Computed values

Compound & Symmetry & System & Theory & Remark & Formation enthalpy [eV] \\
\hline
triclinic MgAu$_{8}$Al$_{2}$ & P-1, triclinic & neutral Mg interstitial, 33-atom supercell, elemental reference states & SevenNet-l3i5 (machine-learned potential) & - & -0.75 \\
tetragonal LaPt$_{2}$Zn$_{4}$ & P4$_{2}$/mnm, tetragonal & neutral Pt on the Zn site, 28-atom supercell, elemental reference states & PET-OMat-S (machine-learned potential) & - & -0.42 \\
hexagonal NaY$_{3}$SiS$_{7}$ & P6$_{3}$, hexagonal & neutral Na interstitial, 24-atom supercell, elemental reference states & SCAN & doubtful: it includes the strain energy of another functional's geometry & 1.76 \\
tetragonal HfMoSb & I4/mmm, tetragonal & neutral Hf on the Mo site, 30-atom supercell, elemental reference states & PBEsol & - & 0.25 \\
tetragonal SrAg$_{3}$Ga & I4mm, tetragonal & neutral Ga interstitial, 25-atom supercell, elemental reference states & PET-OMat-S (machine-learned potential) & - & 0.66 \\
orthorhombic Y$_{2}$PtSi$_{3}$ & Fmmm, orthorhombic & neutral Y-site vacancy (next to 4 Pt and 8 Si), 24-atom supercell, elemental reference states & HSE06 & doubtful: it includes the strain energy of another functional's geometry & 4.55 \\
monoclinic HgPb$_{2}$Br$_{4}$ & C2/m, monoclinic & neutral Br on the Hg site, 35-atom supercell, elemental reference states & r2SCAN & - & 0.20 \\
Pt2Te3 & R-3c & neutral Te vacancy, 30-atom cell, Te-rich & BEEF-vdW & doubtful: it includes the strain energy of another functional's geometry & 1.27 \\
orthorhombic TiNb$_{2}$WAl$_{12}$ & Cmm2, orthorhombic & neutral Al-site vacancy (next to 8 Al, 3 Nb and 1 W), 48-atom supercell, elemental reference states & PBEsol & - & 1.86 \\
monoclinic CsGaSe$_{2}$ & C2/c, monoclinic & neutral Cs-site vacancy, 32-atom supercell, elemental reference states & r2SCAN & - & 3.99 \\
tetragonal Ti$_{2}$Ir$_{9}$Ni & P4/mmm, tetragonal & neutral Ni-site vacancy, 48-atom supercell, elemental reference states & MACE-MPA-0 (machine-learned potential) & - & 1.40 \\
BaPd3Ga4 & P4/mmm & neutral Ba interstitial, 32-atom cell, from the pure elements & r2SCAN+SOC & doubtful: it includes the strain energy of another functional's geometry & 3.23 \\
monoclinic Ag$_{7}$Cu$_{2}$ & C2/m, monoclinic & neutral Cu on the Ag site (site 2 of 4), 36-atom supercell, Cu-rich conditions & r2SCAN & - & 0.49 \\
monoclinic Pb$_{4}$S$_{2}$SeTe & Pm, monoclinic & neutral S on the Se site, 32-atom supercell, elemental reference states & HSE06 & doubtful: it includes the strain energy of another functional's geometry & 0.17 \\
monoclinic Cd$_{3}$HgSe$_{4}$ & Pm, monoclinic & neutral Se-site vacancy (site 3 of 4), 32-atom supercell, elemental reference states & SevenNet-l3i5+D3(BJ) (machine-learned potential) & - & 1.87 \\
ScPd2Ni & P4/mmm & neutral Ni vacancy, 32-atom cell, from the pure elements & r2SCAN & doubtful & 1.07 \\
Ca2La3Sn3 & P63/mcm & neutral La vacancy, 32-atom cell, from the pure elements & vdW-DF-cx & doubtful: it includes the strain energy of another functional's geometry & 2.78 \\
Sc2PAs & R-3m & neutral Li interstitial, 28-atom cell, from the pure elements & PBEsol & - & 0.65 \\
layered LiRhO2 & R-3m & neutral Rh vacancy, 28-atom cell, from the pure elements & LDA & doubtful: it includes the strain energy of another functional's geometry & 0.76 \\
La2Rh3GaSi4 & P-4m2 & neutral Si vacancy (site 1 of 3), 30-atom cell, from the pure elements & PBEsol & - & 2.16 \\
monoclinic Ga$_{7}$P$_{4}$AsSb$_{2}$ & Cm, monoclinic & neutral Ga-site vacancy (site 3 of 7), 28-atom supercell, elemental reference states & BLYP & doubtful: it includes the strain energy of another functional's geometry & 2.09 \\
monoclinic Ga$_{2}$Al$_{2}$PAs$_{3}$ & Cm, monoclinic & neutral As-site vacancy (site 4 of 4), 32-atom supercell, elemental reference states & PBEsol & - & 3.62 \\
orthorhombic Mg$_{3}$Cd$_{4}$ZnO$_{8}$ & Pmm2, orthorhombic & neutral Mg-site vacancy (site 2 of 2), 32-atom supercell, elemental reference states & AM05 & doubtful: it includes the strain energy of another functional's geometry & 7.48 \\
hexagonal PdAu$_{3}$Cu$_{2}$In$_{3}$ & P-62m, hexagonal & neutral Au on the In site, 27-atom supercell, elemental reference states & r2SCAN & - & 0.10 \\
orthorhombic Pb$_{5}$Sn$_{3}$Te$_{8}$ & Cmmm, orthorhombic & neutral Te-site vacancy (site 1 of 5), 32-atom supercell, elemental reference states & optB88-vdW & doubtful: it includes the strain energy of another functional's geometry & 2.27 \\
trigonal Ta$_{2}$WSe$_{4}$Te$_{2}$ & P3m1, trigonal & neutral Te-site vacancy (site 2 of 2), 36-atom supercell, elemental reference states & vdW-DF-cx & doubtful: it includes the strain energy of another functional's geometry & 2.34 \\
Hf3Co2Ga4 & P3 & neutral Ga vacancy (9-fold site), 27-atom cell, from the pure elements & PBEsol & - & 1.71 \\
hexagonal Mg$_{14}$MnGa & P-6m2, hexagonal & neutral N interstitial, 48-atom supercell, elemental reference states & r2SCAN & - & -1.61 \\
tetragonal Ca$_{2}$CoPt$_{3}$Si$_{4}$ & P-4m2, tetragonal & neutral Si-site vacancy (site 1 of 3), 30-atom supercell, elemental reference states & HSE06 & doubtful: it includes the strain energy of another functional's geometry & 1.17 \\
monoclinic Sb$_{6}$STe$_{8}$ & Cm, monoclinic & neutral Te-site vacancy (site 1 of 5), 30-atom supercell, elemental reference states & rVV10 & - & 1.40 \\
triclinic Ga$_{7}$N$_{2}$P$_{2}$As$_{3}$ & P1, triclinic & neutral N on the P site (site 1 of 2), 28-atom supercell, elemental reference states & PBEsol+D3(BJ) & doubtful: it includes the strain energy of another functional's geometry & 0.01 \\
tetragonal MoFeRhNi & I-4m2, tetragonal & neutral Fe-site vacancy, 36-atom supercell, elemental reference states & PBEsol & - & 1.65 \\